Formula; Space group; System; Method; Remark; Result
(101̄0)-oriented In₆PtSr₂ surface; P3̄m1, trigonal; thickness t = 5.7 Å; HSE06; doubtful; density of states within about 0.2 eV of the Fermi energy 0.372 states/eV per atom
CaPd4Sn2; I4/mcm; (101) surface, 11.6 Å film; PBEsol; -; density of states within about 0.2 eV of the Fermi energy 0.443 states/eV per atom
(101)-oriented CoLaSb₂ surface; P4/nmm, tetragonal; thickness t = 11.9 Å; PBEsol; -; "density of states within about 0.2 eV of the Fermi energy 0.587 states/eV per atom; spin polarization around the Fermi energy 7.43 %; highest spin moment of any atom 0.905 Bohr magnetons"
Nb₂TiC; P6₃/mmc, hexagonal; -; PBEsol; -; density of states within about 0.2 eV of the Fermi energy 1.138 states/eV per atom
Cr₃CN; Cmcm, orthorhombic; -; r2SCAN; -; density of states within about 0.2 eV of the Fermi energy 0.890 states/eV per atom
(101̄1)-oriented V₆Ta₇ surface; R3̄m, rhombohedral; thickness t = 12.9 Å; BEEF-vdW; -; density of states within about 0.2 eV of the Fermi energy 1.201 states/eV per atom
Sc3Zn4Si2; P-62m; -; SOGGA; -; density of states within about 0.2 eV of the Fermi energy 0.365 states/eV per atom
W5Mo3; R32; -; HSE06; doubtful; density of states within about 0.2 eV of the Fermi energy 0.289 states/eV per atom
(112̄0)-oriented Bi₂La₃Te surface; P3̄m1, trigonal; thickness t = 4.6 Å; r²SCAN+rVV10; -; density of states within about 0.2 eV of the Fermi energy 0.541 states/eV per atom
(0001)-oriented Zn₃Zr surface; P6₃/mmc, hexagonal; thickness t = 8.6 Å; MS-B86bl; -; density of states within about 0.2 eV of the Fermi energy 0.500 states/eV per atom
YRhZn; P-62m; (10-10) surface, 12.2 Å film; HSE06; doubtful; density of states within about 0.2 eV of the Fermi energy 0.301 states/eV per atom
(110)-oriented Ag₂YLa surface; Fm3̄m, cubic; thickness t = 5.2 Å; LDA; -; density of states within about 0.2 eV of the Fermi energy 1.501 states/eV per atom
(101̄0)-oriented GaHf₂N surface; P6₃/mmc, hexagonal; thickness t = 5.5 Å; r²SCAN+SOC; -; density of states within about 0.2 eV of the Fermi energy 0.390 states/eV per atom
(100)-oriented nickel bismuthide surface; Cmcm, orthorhombic; thickness t = 7.4 Å; r²SCAN+rVV10; -; density of states within about 0.2 eV of the Fermi energy 0.753 states/eV per atom
Nb2RhAl3; P63/mmc; (10-10) surface, 4.5 Å film; r²SCAN+SOC; -; density of states within about 0.2 eV of the Fermi energy 0.993 states/eV per atom
(001)-oriented θ-Ga₂Cu surface; -; thickness t = 11.5 Å; HSE06; -; density of states within about 0.2 eV of the Fermi energy 0.328 states/eV per atom
(101̄0)-oriented ZnCoZr surface; P6̄2m, hexagonal; thickness t = 17.6 Å; r2SCAN; -; density of states within about 0.2 eV of the Fermi energy 0.797 states/eV per atom
W2B3; Imm2; (100) surface, 6.1 Å film; N12; -; density of states within about 0.2 eV of the Fermi energy 0.307 states/eV per atom
(110)-oriented InPd₈ surface; I4/mmm, tetragonal; thickness t = 17.6 Å; r2SCAN; -; density of states within about 0.2 eV of the Fermi energy 1.169 states/eV per atom
(110)-oriented In₈Se surface; I4/mmm, tetragonal; thickness t = 16.0 Å; r²SCAN+SOC; -; density of states within about 0.2 eV of the Fermi energy 0.365 states/eV per atom
(112̄0)-oriented Sn₂ZnNi₄Y surface; R3̄m, rhombohedral; thickness t = 8.4 Å; GAM; -; density of states within about 0.2 eV of the Fermi energy 0.716 states/eV per atom
Mg5Sb; Cmmm; (100) surface, 6.6 Å film; r²SCAN+D3(BJ); -; density of states within about 0.2 eV of the Fermi energy 0.408 states/eV per atom
(100)-oriented CuPd₆Fe₂ surface; Fmmm, orthorhombic; thickness t = 5.8 Å; HSE06; -; "density of states within about 0.2 eV of the Fermi energy 0.339 states/eV per atom; highest spin moment of any atom 3.824 Bohr magnetons"
(100)-oriented Ru₂Cr surface; Pnma, orthorhombic; thickness t = 5.1 Å; TM; -; density of states within about 0.2 eV of the Fermi energy 1.188 states/eV per atom
Fe6Co2N; I4/mmm; (101) surface, 16.5 Å film; r2SCAN; -; "density of states within about 0.2 eV of the Fermi energy 0.463 states/eV per atom; spin polarization around the Fermi energy -25.09 %; highest spin moment of any atom 2.958 Bohr magnetons"
(010)-oriented Al₃Au₃La surface; Pmmn, orthorhombic; thickness t = 10.6 Å; HSE12; -; density of states within about 0.2 eV of the Fermi energy 0.346 states/eV per atom
MgYAl; P-62m; (10-10) surface, 19.0 Å film; HSE12s; -; density of states within about 0.2 eV of the Fermi energy 0.476 states/eV per atom
(100)-oriented ZnAuNi₂ surface; Pmmn, orthorhombic; thickness t = 6.4 Å; GAM; -; density of states within about 0.2 eV of the Fermi energy 1.030 states/eV per atom
AuPd₂Ca₃; P4/mmm, tetragonal; -; HSE12; doubtful; density of states within about 0.2 eV of the Fermi energy 0.315 states/eV per atom
(100)-oriented W₄VSi₃ surface; I4/mcm, tetragonal; thickness t = 9.6 Å; PBEsol; -; density of states within about 0.2 eV of the Fermi energy 0.695 states/eV per atom
Ca6IrAg5; Cmmm; (100) surface, 7.6 Å film; HSEsol; doubtful; density of states within about 0.2 eV of the Fermi energy 0.354 states/eV per atom
(001)-oriented FeSi-type AlPt surface; -; thickness t = 9.7 Å; optB86b-vdW; -; density of states within about 0.2 eV of the Fermi energy 0.295 states/eV per atom